Computed values

[a collision-limit estimate on r2SCAN-D4//PBE0-D3(BJ)] the gas-phase reaction IrCp(C2Me2)(CO) → IrCp(C2Me2) + CO, C2Me2: 2-butyne (remark: not checked against measurements): log10 k∞ (s⁻¹), upper bound, 200 °C = 3.3, log10 k∞ (s⁻¹), upper bound, 300 °C = 5.8, log10 k∞ (s⁻¹), upper bound, 400 °C = 7.6
[HSE06 on r2SCAN geometries] amorphous indium gallium zinc oxide with an atomic ratio of In:Ga:Zn = 1:2:1, Ga atom (bonded to 4 O; 3.54 Å from the defect) at an O vacancy (charge 0; the missing O was bonded to 1 In and 2 Ga; nearest metals In at 1.6 Å, Ga at 1.7 Å, Ga at 2.1 Å, Ga at 3.5 Å and Ga at 3.7 Å) (remark: such values missed their lab check; a learned potential made the glass): C_Q(⁷¹Ga) = 16.6 MHz
[ωB97M(2)//PBE0-D3(BJ)] the gas-phase reaction Si2Cl6 + H2O → Si(SiCl3)Cl2(OH) + HCl (remark: not checked against measurements; the barrier from the reactants' complex may be much higher): single-step enthalpy of the transition state relative to separated reactants at 298 K = 68.6 kJ/mol
[r2SCAN+rVV10] rock-salt MgO supercell with 2 of its 16 Mg atoms replaced by Be, -2% equibiaxial strain in the (111) film plane, single quasirandom cell in space group P1, a ≤ b ≤ c in the pseudocubic frame (remark: this method missed its lab check; r2SCAN+rVV10 missed a lab check of how strain shifts anatase's soft mode): frequency of the soft mode polarized along a = 490 cm^-1, polar soft-mode frequency ωSM along b = 465 cm^-1, soft-mode frequency (E ∥ c) = 409 cm^-1, Δε_soft/ε_ion along a = 0.10, fractional soft-mode contribution to ε_ion along b = 0.12, fractional soft-mode contribution to ε_ion along c = 0.26
[DD-PBE0] oxygen interstitial (O_i) in amorphous Ga-Zn oxide with Ga:Zn = 2:1, peroxide configuration when the defect charge is 0, one O coordinated by Ga (1.90 Å) and two Zn (2.15, 2.31 Å), the other by two Zn (2.01, 2.04 Å), Fermi energy at the conduction band edge, relative to ½O₂ (remark: a learned potential made the glass; not checked against measurements, and a related check on crystals missed; one site in one model): energy required to form the defect in charge state 0 = 0.99 eV, energy required to form the defect in charge state -2 = -3.26 eV
[ωB97M-V//PBE0-D3(BJ)] gas-phase reaction Pd(nacnac)2 → Pd(nacnac) + nacnac, nacnac: N,N'-dimethyl-2,4-pentanediiminato (remark: not checked against measurements): enthalpy of bond dissociation at 298 K = 296.0 kJ/mol, reaction Gibbs free energy at 298 K and 1 bar = 216 kJ/mol, reaction Gibbs free energy at 500 K and 1 bar = 162 kJ/mol, reaction Gibbs free energy at 700 K and 1 bar = 110 kJ/mol
[r2SCAN] reduced-density amorphous InGaZnO₄ (ρ = 5.53 g cm⁻³), O atom (bonded to 2 In and 1 Zn at 1.97 to 2.07 Å), defect-free quenched configuration #8 (remark: such values missed their lab check; a learned potential made the glass): C_Q (e²qQ/h) of ¹⁷O = 5.03 MHz, ηQ = 0.34
[PBEsol] lanthanum-doped Al₀.₇₅Sc₀.₂₅N, rocksalt phase, doping level 4.17% of cation sites, fully relaxed Al₃₄Sc₁₂La₂N₄₈ supercell, one special quasi-random structure (remark: not checked against measurements): lattice constant a = 4.246 Å
[r2SCAN+rVV10 on rescaled rev-vdW-DF2 geometries] germanium incorporated at one Al lattice site 2.3 Å beneath the Al-terminated (001) surface of CuAl₂ (θ) (remark: the same calculation in rev-vdW-DF2 missed its lab check on pure metals; reference state: not fully relaxed; reference state: run without spin, though it may be magnetic): solute segregation energy (zero at the corresponding site 4.7 Å deep, negative where this site is more stable) = 0.06 eV
[transition-state theory on r2SCAN+rVV10] amorphous Si₂₈B₆P₄O₇₅ (BPSG, 3 B : 2 P : 14 Si), reaction B-O + H2 → B-H + H-O of one molecule with one B-O bond, attack at B 3-fold coordinated by O, leaving O linked to 1 B and 1 Si with a 149° bond angle, one 1.36 Å bond chosen for low product energy (remark: not checked against measurements; the glass is a bond-switching model; no tunnelling or back reaction): log10 prefactor (s⁻¹, incl. ZPE term, 900 °C) = 10.4
[transition-state theory on r2SCAN+rVV10] bare W(110), reaction Hf(NMe2)4 → Hf(NMe2)3* + NMe2* (Hf(NMe2)4 = tetrakis(dimethylamido)hafnium) at a full inhibitor layer of thiophene (bound by thiophene → C4H4S*; 2.7 per nm²), 1.48 nm² cell, gas at 10 Pa (remark: not checked against measurements; other bonds change too; the product can fall back, so it assumes a further step that takes 1 s; with estimated vibrations): log10 of the net turnover frequency in s⁻¹ at 150 °C, neglecting competing reactions = -14.5, log10 of the net turnover frequency in s⁻¹ at 250 °C, neglecting competing reactions = -13.1, log10 of the net turnover frequency in s⁻¹ at 350 °C, neglecting competing reactions = -12.6
[optB88-vdW on rev-vdW-DF2 geometries] 4H-SiC(0001), with one OH on each top Si atom, ordered monolayer of the silanetriol C12H28O3Si (O-H* + R-Si(OH)3 → O-Si(OH)2R* + H2O, R = dodecyl) (remark: not checked against measurements; on the hexagonally stacked one of this polytype's two terraces; the silanes aren't cross-linked; a small difference, which magnifies errors): grafting energy per additional molecule between grafting densities of 3.49 and 4.07 nm⁻² (negative = favourable) = -2.1 eV, grafting energy per additional molecule between grafting densities of 4.07 and 4.88 nm⁻² (negative = favourable) = 1.7 eV
[DD-r2SCAN + one-dimensional multiphonon theory with HSE06 coupling] diamond cubic Si in Fd-3m, Au on Si's site next to C on Si's site, net spin 0 μB at charge +1 and 1 μB at charge 0 (remark: such values missed their lab check badly, and real capture can be far faster): direct MPE hole capture cross section at 300 K (initial charge 0) = 3e-15 cm²
[r2SCAN+rVV10] individual Ru adatom on Mo(110) at +1.5% (tensile) in-plane biaxial strain: shortest distance to an Mo atom at the most stable adsorption site = 2.37 Å, vertical distance above the outermost atom of the clean surface, at the minimum-energy site = 1.76 Å, Bader charge in the ground-state adsorption site = -0.63 e, adatom local spin magnetic moment, magnitude, by Hirshfeld analysis at the energetically most favorable site = 0.00 Bohr magnetons
[ωB97M-V//ωB97X-D3(BJ)] gas-phase dissociation CoMe(CO)2 → CoMe(CO) + CO (remark: not checked against measurements): bond dissociation energy (BDE) at 0 K = 0.75 eV
[r2SCAN + T-matrix and Boltzmann transport] diamond (carbon), oxygen in an interstitial position (Oᵢ), neutral charge state (remark: this method missed its lab check; rough, as an atom is too loosely held to be harmonic): concentration of defects at which the phonon thermal conductivity at 300 K falls by 10% = 3.8e+18 cm^-3, concentration of defects at which the phonon thermal conductivity at 300 K falls by 50% = 5.6e+19 cm^-3
[rev-vdW-DF2] the reaction Ir(acac)2* + O* → Ir(CH3C(O)CC(CH3)O)(acac)* + OH* on Ir(211), acac: acetylacetonate (remark: this method puts whole depositions too far uphill): reaction energy for separately adsorbed reactants and products = -0.28 eV
[r2SCAN+rVV10] one Na atom on free-standing monolayer 1H-WSe2 with one W vacancy, where it lands from below: Bader partial charge of sodium = 0.89 e, local magnetic moment on the Na atom from Hirshfeld partitioning = 0.00 Bohr magnetons, total spin magnetic moment = 1 Bohr magnetons, minimum Na–Se distance = 2.80 Å
[r2SCAN-D4//ωB97X-D3(BJ)] gaseous NiCl2(cod), name: dichloro(1,5-cyclooctadiene)nickel (remark: not checked against measurements): vertical IE = 8.42 eV, adiabatic ionization energy (AIE) including structural rearrangement of the cation = 8.01 eV, EA_v = 1.78 eV, adiabatic EA = 2.40 eV
[PBEsol] O interstitial at the Σ3 (112)[1-10] symmetric tilt grain boundary in CsCl-type RuAl, one segregated atom for every 0.87 nm² of boundary (remark: not checked against measurements): free-surface minus interface segregation energy per solute atom (Rice-Wang, negative = embrittling), with the solute at its as-cleaved surface site = -2.03 eV
[r2SCAN+rVV10] vitreous HfO₂, reaction Hf-O + H2 → Hf-H + H-O of one molecule with one Hf-O bond, final state of the reaction at one typical site: 2.2 Å bond, attacked Hf with 8 O neighbors, leaving O with 3 Hf neighbors, angles to the bond 103° and 144° (remark: a learned potential made the glass; other bonds change too; the attacked bond doesn't fully break): net atomic charge on the attacked Hf (Bader) = 2.60 e, QTAIM charge of the leaving O atom = -1.32 e, q_Bader(attacking H of the molecule) = -0.56 e, net atomic charge of the transferred H from Bader analysis = 0.63 e
[r2SCAN-D4//ωB97X-D3(BJ)] the gas-phase ligand exchange WOF4 + Zn(C2H5)2 → WO(C2H5)F3 + Zn(C2H5)F (remark: not checked against measurements): heat of reaction ΔH at 298 K = 15.6 kJ/mol
[HSE06 on r2SCAN geometries] amorphous indium gallium zinc oxide with an atomic ratio of In:Ga:Zn = 2:3:1, In atom (bonded to 5 O at 2.11 to 2.21 Å) (the higher in coupling of 2 such), defect-free quenched configuration #2 (remark: such values missed their lab check, which had only other elements; a learned potential made the glass): C_Q(¹¹⁵In) = -110 MHz
[PBEsol] gadolinium- and titanium-doped Pca2_1 HfO₂ with the two dopants on 6.25% and 3.12% of the cation sites respectively and 1.56% of the O sites vacant for charge compensation, fully relaxed, one Hf₂₉Gd₂TiO₆₃ special quasirandom structure (SQS), single-domain, x_1 along the long axis and x_3 along P, with P referenced to fluorite (remark: not checked against measurements): 33 component of the piezoelectric stress tensor e = -1.15 C/m², 31 component of the piezoelectric stress tensor e = -1.47 C/m², 32 component of the piezoelectric stress tensor e = -1.28 C/m², 15 component of the piezoelectric stress tensor e = -0.16 C/m², 24 component of the piezoelectric stress tensor e = 0.73 C/m²